First-principles data

compound; symmetry; case; method; remark; result
wurtzite-type GaN with scandium substituted on 25% of the cation sites; -; σ = 0, single SQS configuration, Ga36Sc12N48; r2SCAN+rVV10; this method missed its lab check; "ε_xx^∞ (x ⊥ c) 5.67; ε_∞ parallel to c 5.83"
gas-phase ion-pair formation e⁻ + BCl3(PMe3) → BCl3⁻ + PMe3⁺ + e⁻; -; -; PBE0-D3(BJ)//ωB97X-D3(BJ); not checked against measurements; thermochemical threshold at 0 K 8.40 eV
orthorhombic TiSi2; Fddd; Ti-rich by 0.2 at.%, a < b < c; RPBE + transition-state theory with r2SCAN vibrations; "the same calculation in r2SCAN missed its lab check on diffusion in compounds; leaves out a mechanism that could be faster; a lower path may exist"; "Arrhenius activation energy of the b-axis net-transport diffusion coefficient (not the tracer one) of Si at 300 °C 1.97 eV; log10 D_Si (cm²/s) at 100 °C, ∥ b, net transport, not tracer -28.2; log10 D_Si (cm²/s) at 300 °C, ∥ b, net transport, not tracer -18.9; log10 D_Si (cm²/s) at 400 °C, ∥ b, net transport, not tracer -16.3"
gas-phase ion-pair formation e⁻ + TaCl(OMe) → TaCl⁻ + OCH3⁺ (rearranged) + e⁻; -; -; r2SCAN-D4//ωB97X-D3(BJ); "not checked against measurements; a ground state's spin is unsure"; thermochemical threshold at 0 K 11.74 eV
β-Si3N4(0001) with 6.0 NH2 and 6.0 NH per nm²; -; "band of the rock of NH2 bonded to Mo (one mode per cell) at the reacting site after the step N-MoCl4* + NH3 → N-MoCl3(NH2)* + HCl (earlier: MoCl5 binds at N-H and loses Cl as HCl; one surface proton had also moved), 1.5 nm² cell"; DFT-PBEsol; "such values missed their lab check in r2SCAN+rVV10; the product may have lower forms"; ν̃_harm 734 cm⁻¹
W–O bond cleavage in WO2(OH)-OWO2OH (WO3 cluster model) by HO2⁻ in aqueous solution with the anion's O–O bond left intact; -; 3 additional explicit water molecules, 1 M etchant, pathway in which the metal first binds the incoming group; PBE0-D3(BJ)/SMD//B3LYP-D4; "this method missed its lab check; in ωB97M-V/SMD it lies below a neighboring minimum, so is no barrier from that side; includes the metal's uptake of water; the metal may hold too few waters; forms with a further bridge, which can be much lower, were left out"; "Gibbs free energy of the second transition state (H transfer) relative to the separated reactants at 25 °C -91.2 kJ mol⁻¹; TS3 free energy vs. free reactants (W-O bond rupture, 25 °C) -65.3 kJ mol⁻¹"
cubic AlOs; Pm-3m; Os self-interstitial; RPBE + transition-state theory with r2SCAN vibrations; "the same calculation in r2SCAN missed its lab check on diffusion in compounds; uses lower magnetic states in which it wasn't relaxed"; base-10 logarithm of the defect diffusivity in cm²/s at 300 °C -4.8
gallium zinc oxide (amorphous, 1 Ga per 1 Zn); -; Ga atom (bonded to 4 O at 1.84 to 1.89 Å) (the lower in coupling of 2 such), undefected host, quenched structure no. 2; HSE06 on r2SCAN geometries; "such values missed their lab check; a learned potential made the glass"; ⁷¹Ga quadrupole coupling C_Q (eQV_zz/h) -17.3 MHz
reaction Co(acac)3* → Co(acac)2* + acac* on Al/Co-terminated CoAl(110); -; acac: acetylacetonate; optB88-vdW//rev-vdW-DF2; this method puts whole depositions too far uphill; ΔE of reaction with adsorbates at infinite separation -1.31 eV
EtSH adsorbed on bare Ti(0001); -; coverage 0.84 per nm², reacted: split into C2H5S (on Ti) and H (on Ti), 1 S-H bond opened; rev-vdW-DF2; "the same calculation in r2SCAN+rVV10 missed its lab check; the program warned about an electronic state; other products may be lower"; ΔE_ads, reactive, from the gas phase (exothermic < 0) -4.14 eV
amorphous In-Ga oxide (In:Ga = 3:1); -; "O atom (bonded to 3 In and 1 Ga; 2.73 Å from the defect) at an O vacancy holding one H (charge -1; as H on metal; the missing O was bonded to 2 In and 2 Ga; nearest metals Ga at 2.0 Å, In at 2.2 Å, In at 2.4 Å, Ga at 2.5 Å and Ga at 3.3 Å)"; DFT (r2SCAN); "such values missed their lab check; a learned potential made the glass; it may ionize in a larger cell; metals trap two of the electrons, and in HSE06 such forms are almost never as stable as charge +1; includes a lasting rearrangement of the glass"; "¹⁷O C_Q -2.58 MHz; quadrupolar asymmetry parameter η_Q 0.63"
TiH(CH3)Cl2 adsorbed on Al-terminated Al3Ti(110); -; -; rev-vdW-DF2; this method missed its lab check; ΔE_f [Ti(s), CH4(g), HCl(g), H2(g) reference] -3.93 eV